First-principles data

## a-HfTiO₄–GaN interface
dielectric-dependent PBE0 results
remark: a learned potential made the glass
calculated insulator gap: 5.129 eV

## YSb (100) on a GeSe (100) substrate
r²SCAN+rVV10 results
remark: this method failed a lab check: work of separation
work of separation: 0.67 J/m²